DFT results

a-In-Ga-O (cation ratio In:Ga = 1:2), O atom (neighbours Ga at 1.88 Å (which has 5 O), Ga at 1.92 Å (5 O), In at 2.06 Å (5 O)), defect-free, quenched sample 8 by HSE06 ΔSCF on r²SCAN geometries (remark: not checked against measurements; a learned potential made the glass) => core-level O 1s binding-energy shift (relative to its element's mean in the defect-free film) -0.17 eV
hydroxylated α-Al2O3(0001) surface with 15.3 bridging OH groups per nm², O atom (in a molecule with no bond to the surface; bonded to C; one of 2 alike) of intact adsorbed CoCp(CO)2, coverage 0.73 per nm² by HSE06 ΔSCF on r²SCAN+rVV10 geometries (remark: not checked against measurements) => core-level O 1s binding-energy shift (relative to O bonded to C in gaseous CoCp(CO)2) -0.71 eV
clean Si-Co-Si trilayer-terminated CoSi2(111), O atom (in O3Ru; bonded to Ru, and to Si and Co of the surface) of reacted RuO4 (split into O3Ru (on Co and Si) and O (on Co and Si)), coverage 0.91 per nm² by RPBE ΔSCF on r²SCAN+rVV10 geometries (remark: not checked against measurements; other products may be lower) => core-level O 1s binding-energy shift (relative to O bonded to Ru in gaseous RuO4, after adding the adsorbate-free surface's work function) -3.65 eV
α-quartz GeO2 [P3121], F on O's site next to a vacancy of O, charge +1, atom: O with 3 Ge at 1.85 to 2.04 Å, 2.0 Å from the defect by HSE06 ΔSCF on r²SCAN geometries (remark: such values missed their lab check) => core-level O 1s binding-energy shift (relative to the perfect crystal) 1.82 eV
amorphous Ga-Zn oxide (Ga:Zn = 2:1), O atom (of a hydroxyl; neighbours Ga at 1.88 Å (which has 4 O), Ga at 1.89 Å (4 O); H at 0.998 Å; 1.0 Å from the defect) at an O vacancy holding two H (charge +2; as one H on metal and a hydroxyl; the missing O was bonded to 2 Ga and 2 Zn; nearest metals Ga at 1.9 Å, Zn at 1.9 Å, Ga at 2.4 Å, Zn at 2.5 Å and Zn at 3.3 Å) by HSE06 ΔSCF on r²SCAN geometries (remark: a learned potential made the glass; without the cell's charged background, about 0.2 eV higher per unit of positive charge) => core-level O 1s binding-energy shift (relative to its element's mean in the defect-free film) 1.84 eV
non-crystalline ZrO2 layer over a non-crystalline Al2O3 underlayer, O atom (bonded to 3 Zr at 2.07 to 2.24 Å; 2.3 Å from the defect's centre; 4.7 Å into the amorphous ZrO2 from the other interface) at an O vacancy (charge +2; 5.5 Å into the amorphous ZrO2 from the interface) in a stack by HSE06 ΔSCF (remark: atoms' shifts narrowly missed their lab check; one small model of the interface; includes a wider rearrangement of the stack) => core-level O 1s binding-energy shift (relative to the same atom without the defect) 0.61 eV
cubic Y2O3 [Ia-3], nearest-neighbor Al_Y–O_i pair, charge +2, on the Y site with 6 O at 2.25 to 2.33 Å, atom: O with 2 O at 1.46 to 1.47 Å and 1 Al at 1.93 Å, part of the defect by r²SCAN ΔSCF (remark: such values missed their lab check; less sure, as charge may have moved towards the hole) => core-level O 1s binding-energy shift (relative to the perfect crystal) 6.58 eV, final-state (screening) part of the O 1s shift (relative to the perfect crystal) -0.18 eV
SiO2 on Si0.75Ge0.25(110) strained to Si, O atom (bonded to 1 P at 1.59 Å and 1 Si at 1.60 Å with an angle of 159°; bonded to the added P; 3.9 Å into the amorphous SiO2 from the interface) at a Si dangling bond (backed by three O) with P in place of the Si (charge 0; 4.3 Å into the amorphous SiO2 from the interface) in a stack by r²SCAN ΔSCF on HSE06 geometries (remark: atoms' shifts narrowly missed their lab check; one small model of the interface) => core-level O 1s binding-energy shift (relative to the mean line inside the amorphous SiO2 without the defect) -0.21 eV